First-principles data

vdW-DF2 gives MoO2Cl2 adsorbed on bare IrO2(110) (coverage 0.83 per nm², intact) (remark: the thin slab distorts; at best metastable, as a reacted form is lower in r2SCAN+rVV10) a shortest adsorbate–surface O–Ir distance of 2.07 Å.